CuSrTeO6 [P-31m] was studied in DFT (PBEsol), where its ΔH_f equals -1.13 eV atom⁻¹. Within DFT (PBEsol), CuK4RbAs2 [R-3m] (lattice parameters set to RbK4CuSb2 values) (remark: doubtful: the gap is so narrow that the bands may be inverted) is found to have an orientationally averaged effective hole mass (harmonic average) of 0.996 m_e. Within BEEF-vdW, NaHTe [P4/nmm] (remark: doubtful: it relaxed to a cell whose proportions differ from the given one's by over 8%) is found to have an atomic volume of 30.5 A^3/atom. Within SCAN+rVV10, Po3AsP [P2/c] ((100) biaxial strain, ε = +2.25%) is found to have a calculated VBM–CBM gap of 0.00 eV. In4NP2Sb [P3m1] was studied in PET-OMat-S (machine-learned potential), where its ΔH_f equals 0.04 eV atom⁻¹. Within DFT (PBEsol), Al2LuLaO6 [P4/mmm] (remark: doubtful) is found to have an orientationally averaged effective hole mass (harmonic average) of 0.843 m_e. Within HSE06 hybrid DFT, Au6TaSb [P4/mmm] is found to have a lowest optical phonon frequency at Γ (imaginary shown as negative) of 36.65 1/cm. Within MACE-MPA-0 (machine-learned potential), Ti2Hf4SiGe3 [Amm2] ([100] axis strained uniaxially by -2.4%) is found to have an E_strain of 4.490 meV atom⁻¹ and a tension-positive uniaxial stress of -3.334 GPa. antiperovskite La3InN [Pm-3m] was studied in DFT (PBEsol), where its lowest optical phonon frequency at Γ (imaginary shown as negative) equals 79.43 1/cm. Nb4Ga3 [P6/mmm] was studied in DFT (PBEsol), where its calculated VBM–CBM gap equals 0.00 eV. Cs2PoBr6 [Fm-3m] was studied in r2SCAN meta-GGA, where its calculated minimum vertical band gap equals 3.102 eV. Within PBEsol+DMFT, Pt3Fe [R-3m] (lattice parameters set to MoPt3 values) is found to have a maximum long-time d-shell magnetic moment in the paramagnetic phase of 2.846 μ_B and a maximum equal-time d-shell moment of 3.005 μ_B. Within r2SCAN+D3(BJ), CH6F6N3As [R-3m] (at 4.5 gigapascals) is found to have an a of 8.066 Å, a unit-cell edge length c of 14.67 Å, a density of 3.002 g/cm³ and a relative volume variation of -13.91 %. Within DFT (PBEsol), CrAgCuO4 [I-4] is found to have an atomic volume of 14.5 A^3/atom. In4CuY5 [P4/mmm] was studied in DFT (PBEsol), where its ΔH_f equals -0.51 eV atom⁻¹. Pt3Fe4Mn [Pm] ((001) in-plane biaxial strain of +2%, no out-of-plane cell relaxation) was studied in HSE06 hybrid DFT, where its magnetic moment equals 0.00 μB/atom. PdPtSn2S6 [Cm] was studied in HSE12, where its calculated minimum vertical band gap equals 2.650 eV. Sb4Ta2O11 [P-1] (+3% biaxial strain in the (001) plane) was studied in DFT (PBEsol), where its orientationally averaged effective hole mass (harmonic average) equals 2.510 m_e, its E_strain equals 11.79 meV atom⁻¹ and its average of the two in-plane principal stresses (tension taken as positive) equals 4.010 GPa. TiTaSi [P4/nmm] was studied in HISS, where its density of states N(E) averaged over approximately E_F ± 0.2 eV equals 0.386 states/eV per atom. Within r2SCAN meta-GGA, RbSeO2F [P2_1/m] ((001) biaxial strain, ε = +0.8%) is found to have a calculated minimum vertical band gap of 3.852 eV. layered perovskite Ta2SrK2O7 ([110] axis strained uniaxially by -3%) was studied in PET-MAD-S 1.6 (machine-learned potential), where its E_strain equals 8.385 meV atom⁻¹ and its tension-positive uniaxial stress equals -6.247 GPa. Within r2SCAN meta-GGA, Cd4Pb2SSe5 [P3m1] is found to have an effective mass of electrons of 0.22 m_e. GaTlF6 [R-3] ((0001) in-plane biaxial strain of +3%, no out-of-plane cell relaxation) was studied in r2SCAN meta-GGA, where its effective mass of electrons equals 0.57 m_e. FeHfSb [P6_3mc] was studied in TM, where its density of states N(E) averaged over approximately E_F ± 0.2 eV equals 0.745 states/eV per atom, its spin polarisation near the Fermi level equals -75.75 % and its largest single-site spin moment (m_max) equals 1.084 μ_B.